DFT results

[HSE06] GaAlIn2Zr4 (Cmmm, No. 65), under biaxial strain of +2% in the (001) plane, other dimensions fixed: calculated band gap = 0.00 eV
[PBEsol] NiZr3O (Cmcm, No. 63), under uniaxial strain of +0.5% in the [100] direction: calculated band gap = 0.00 eV